Computed values

r2SCAN meta-GGA gives DyFe6Ga6 (Immm) (remark: 4f moments left out) a total magnetic moment per atom of 1.0 μ_B/atom. r2SCAN meta-GGA gives NaCaBN<sub>2</sub> (No. 119) a total magnetic moment per atom of 0.0 μ_B/atom. HSE06+D3 predicts that Cu<sub>2</sub>BeGeTe<sub>4</sub> (No. 121) has a total magnetic moment per atom of 0.0 μ_B/atom. r2SCAN meta-GGA gives Co<sub>5</sub>Sn<sub>7</sub> (No. 107) a total magnetic moment per atom of 0.0 μ_B/atom. r2SCAN+rVV10 predicts that Rb<sub>2</sub>In<sub>2</sub>As<sub>2</sub>O (No. 12) has a total magnetic moment per atom of 0.0 μ_B/atom. optB86b-vdW predicts that Pt<sub>2</sub>S<sub>3</sub> (No. 166) has a total magnetic moment per atom of 0.0 μ_B/atom. r2SCAN meta-GGA predicts that BaAg<sub>2</sub>O<sub>2</sub> (No. 164) has a total magnetic moment per atom of 0.0 μ_B/atom. r2SCAN+rVV10 predicts that Cd<sub>2</sub>TeSe (No. 115) has a total magnetic moment per atom of 0.0 μ_B/atom.